Cr4CuAgSe8 in F-43m; r2SCAN meta-GGA; saturation magnetic polarisation Js 0.43 T; P(EF) 49 %
Zr5GaSb3 in P63/mcm; r2SCAN meta-GGA; Sb 5s electron count per atom (filled states) 1.5; centre of gravity of the occupied Sb 5s states with respect to the Fermi energy -10.46 eV; Sb 5p electron count per atom (filled states) 3.5; centre of gravity of the occupied Sb 5p states with respect to the Fermi energy -3.88 eV
Y2GeMoO8 in I-4; HSE06 hybrid DFT; calculated VBM–CBM gap 3.88 eV
KW2O5(AsO4) in P212121; r2SCAN shifted to the HSE06 gap; photon energy at which the direct absorption coefficient reaches 1 μm⁻¹ 4.00 eV; calculated energy difference ΔE (absorption onset minus band gap) 0.53 eV; photon energy at which the direct absorption coefficient reaches 10 μm⁻¹ 4.51 eV; α at 589 nm (direct transitions only) 0.00 per μm; maximum theoretical PV efficiency for a 0.5-micrometer-thick absorber (direct absorption only) 0.3 %
AcY2Li3S6 in C2/m; r2SCAN meta-GGA; DOS effective mass md* of the conduction band 0.92 m0; NC (300 K) 2.2e+19 cm⁻³; CB1–CB2 separation 0.45 eV; effective mass of a hole (m*h) 1.1 m0; density of states effective mass of holes 1.7 m0; effective density of states for holes at T = 300 K 5.5e+19 cm⁻³
manganese(IV) oxide in Pbcn; r2SCAN+U; average QTAIM charge of Mn 2.05 e; average QTAIM charge of O -1.03 e
Ce2Pt2Pb in P4/mbm; r2SCAN meta-GGA; mean Bader basin volume V_Bader of Ce 20.0 Å^3; mean Bader basin volume V_Bader of Pt 25.6 Å^3; mean Bader basin volume V_Bader of Pb 29.2 Å^3
ZnCuPdSc in F-43m; r2SCAN meta-GGA; bulk modulus B 123 GPa
SnF3 in Fm-3m; r2SCAN meta-GGA; splitting of the top two valence bands 2.77 eV
CrLi2Cl4 in C2/c; r2SCAN+U; average chromium spin moment with its induced spin polarisation included 4 μB
MoW2Ta in Imm2; r2SCAN meta-GGA; width of the photon-energy range with hyperbolic dispersion 0.00 eV; mean imaginary dielectric constant ε₂ due to interband transitions at wavelengths of 800 to 2500 nm 35
OsLa6CaI12 in R-3; r2SCAN+rVV10; principal EFG component Vzz at the Ca site 0.16 ×10²¹ V/m²; asymmetry parameter of the electric field gradient at Ca 0.00; absolute value of eQV_zz/h at the calcium nucleus 0.155 MHz; highest nuclear quadrupole resonance frequency of calcium 0.033 MHz; principal EFG component Vzz at the La site -4.19 ×10²¹ V/m²; asymmetry parameter of the electric field gradient at La 0.44
Y4SbAs2Se in P2/m; r2SCAN+rVV10; calculated band gap with SOC 0.00 eV
CuRb5Cl6 in C2/m; HSE06 hybrid DFT; calculated VBM–CBM gap 4.18 eV
BiPd3Se in Imma; r2SCAN meta-GGA; mean Bader basin volume V_Bader of Pd 18.1 Å^3; mean Bader basin volume V_Bader of Bi 24.1 Å^3; mean Bader basin volume V_Bader of Se 19.7 Å^3
BaSrCuSi3 in Fmmm; r2SCAN meta-GGA; product of resistivity and electron mean free path along the least favourable axis 189 ×10⁻¹⁶ Ω m²